DFT results

Mg<sub>2</sub>Cd<sub>3</sub>Se<sub>3</sub>Te<sub>2</sub> (11-20) (R3m), 6.6 Å thick film by PET-MAD-S 1.6 (machine-learned potential) => γ<sub>surf</sub> 0.39 J/m^2
Nb4VRu (P4/mmm), (101) surface, 9.0 Å film by HSE06 (remark: doubtful: it includes the strain energy of another functional's geometry) => γ<sub>surf</sub> 2.76 J/m^2
molybdenum cobalt silicide Mo<sub>2</sub>Co<sub>3</sub>Si<sub>4</sub> (Imm2), (010) slab, 11.6 Å thick film by optPBE-vdW (remark: doubtful: it includes the strain energy of another functional's geometry) => γ<sub>surf</sub> 2.30 J/m^2
ZnSiO<sub>3</sub> (zinc metasilicate) (Pnma), (001) slab, 9.6 Å thick film by HSE06 => γ<sub>surf</sub> 1.18 J/m^2
intermetallic Ni<sub>2</sub>CuAl<sub>4</sub> (11-20) (R3m), 4.1 Å thick film by r2SCAN+rVV10 => γ<sub>surf</sub> 1.71 J/m^2
intermetallic ScAgZnAl (110) (F-43m), 6.8 Å thick film by optPBE-vdW (remark: doubtful: it includes the strain energy of another functional's geometry) => γ<sub>surf</sub> 1.18 J/m^2
BeAs2 (P21/c), (001) surface, 11.0 Å film by MS2 (remark: doubtful: it includes the strain energy of another functional's geometry) => γ<sub>surf</sub> 0.98 J/m^2
Ti2GaC MAX phase (P63/mmc), (10-10) surface, 13.2 Å film by PBEsol => γ<sub>surf</sub> 2.83 J/m^2
lanthanum nickel germanide LaNiGe<sub>2</sub> (Pnma), (001) slab, 10.5 Å thick film by PBEsol => γ<sub>surf</sub> 1.32 J/m^2
Rh2O3(II)-type ferric oxide (100), 3.4 Å thick film by LDA (remark: doubtful: it includes the strain energy of another functional's geometry) => γ<sub>surf</sub> 0.89 J/m^2 [observed: Fe2O3 (R-3c): mean surface energy 1.357 J/m²]
cerium ruthenium silicide CeRuSi<sub>3</sub> (I4mm), (100) slab, 8.3 Å thick film by HSE06 (remark: doubtful: it includes the strain energy of another functional's geometry) => γ<sub>surf</sub> 1.59 J/m^2
BaAu2GaSi (P4/nmm), (100) surface, 9.1 Å film by MACE-MPA-0 (machine-learned potential) => γ<sub>surf</sub> 0.65 J/m^2
radium cadmium arsenide RaCd<sub>2</sub>As<sub>2</sub> (P-3m1), (11-20) slab, 6.8 Å thick film by TM (remark: doubtful: it includes the strain energy of another functional's geometry) => γ<sub>surf</sub> 0.62 J/m^2
intermetallic Hf<sub>2</sub>CoAu (100) (P2<sub>1</sub>/m), 10.0 Å thick film by LDA (remark: doubtful: it includes the strain energy of another functional's geometry) => γ<sub>surf</sub> 2.19 J/m^2
BaHg2 (Imma), (110) surface, 6.5 Å film by BEEF-vdW (remark: doubtful: it includes the strain energy of another functional's geometry) => γ<sub>surf</sub> 0.44 J/m^2
intermetallic AuCuIn (001) (I4/mmm), 20.4 Å thick film by vdW-DF-cx (remark: doubtful: it includes the strain energy of another functional's geometry) => γ<sub>surf</sub> 1.04 J/m^2
intermetallic La<sub>5</sub>RuSn<sub>2</sub> (010) (Pbam), 12.5 Å thick film by r2SCAN => γ<sub>surf</sub> 0.86 J/m^2
intermetallic TaPtZn<sub>2</sub> (110) (P4mm), 4.0 Å thick film by PBEsol => γ<sub>surf</sub> 1.91 J/m^2
intermetallic Ti<sub>2</sub>Nb<sub>3</sub>Ru<sub>5</sub> (100) (C2/m), 19.4 Å thick film by r2SCAN => γ<sub>surf</sub> 2.48 J/m^2
strontium scandium arsenide SrScAs (I4/mmm), (100) slab, 8.7 Å thick film by MACE-MPA-0 (machine-learned potential) => γ<sub>surf</sub> 0.73 J/m^2
Ge<sub>3</sub>C (11-20) (R-3m), 3.6 Å thick film by LDA (remark: doubtful: it includes the strain energy of another functional's geometry) => γ<sub>surf</sub> 0.74 J/m^2
intermetallic Ag<sub>8</sub>In (001) (I4/mmm), 8.3 Å thick film by HSEsol (remark: doubtful: it includes the strain energy of another functional's geometry) => γ<sub>surf</sub> 1.05 J/m^2
intermetallic MoPd<sub>2</sub> (100) (Cmcm), 12.3 Å thick film by MACE-MPA-0 (machine-learned potential) => γ<sub>surf</sub> 1.91 J/m^2
intermetallic Mg<sub>3</sub>Au<sub>4</sub>Zn (110) (P4/mmm), 11.5 Å thick film by PBEsol => γ<sub>surf</sub> 0.97 J/m^2